DFT results

- C4 Hf1 Ti3 in No. 65: r2SCAN density of states within about 0.2 eV of the Fermi level 0.129 states/eV per atom
- Cd2 Hf1 Zn3 in No. 123: r2SCAN density 9.403 g/cm³, mean distance to the nearest neighbour 2.854 Å, lattice constant a 3.110 Å, lattice constant c 10.95 Å, mean distance from the Cd site to its 14 nearest neighbours 3.040 Å
- Pt2CdGa in P4/mmm: AM05 (remark: doubtful) mean Fermi velocity 7.539 10⁵ m/s
- As4 Cd1 P4 Zn3 in No. 1: HSE06 energy of formation -0.17 eV/atom
- Ge2 Pb2 S1 Se1 Te2 in No. 6: PBEsol energy of formation -0.29 eV/atom
- zinc-blende beryllium selenide, (111) biaxial strain, ε = +2.4%: CAM-B3LYP volume 17.7 Å³/atom
- Co2 Pb1 Sc1 in No. 225: PBEsol density of states within about 0.2 eV of the Fermi level 0.411 states/eV per atom, mean Fermi velocity 4.151 10⁵ m/s, spin polarisation near the Fermi level 65.83 %, largest spin moment on one atom 0.663 μB
- BaPBiO6 in P312, on the lattice of BaVBiO6: r²SCAN0+SOC calculated band gap 3.35 eV
- Co1 Cu4 Fe1 Ta2 in No. 65: HSE06 volume 12.6 Å³/atom
- γ-Nb₄N₃: OFR2 calculated band gap 0.00 eV; vs measured: NbN0.75 (alloy): band gap 0 eV (metallic, no gap)
- Mo3 W5 in No. 25: BLYP (remark: doubtful: it includes the strain energy of another functional's geometry) energy of formation 0.12 eV/atom
- Au1 La1 Sn1 in No. 216: LDA volume 26.6 Å³/atom
- Pd1 Pt1 Rh1 Y1 in No. 47, in the ScRhPtPd lattice: HSE06 calculated band gap 0.00 eV
- Ir1 Pd1 Si1 in No. 216: LDA bulk modulus 244 GPa
- In4 S3 Se1 in No. 8, (100) biaxial strain, ε = -1%: HSE06+D3(BJ) lowest optical phonon at the zone centre (negative if imaginary) 46.62 cm⁻¹
- zirconium monosilicide (ZrSi) in No. 63: HSE06 density of states within about 0.4 eV of the Fermi level 0.304 states/eV per atom